Crystal; System; Method; Remark; Bond dissociation energy at 0 K [eV]
gas-phase dissociation SiH2(NCMe) → SiH2 + MeCN; NCMe: acetonitrile; ωB97M-V//ωB97X-D3(BJ); not checked against measurements; 0.84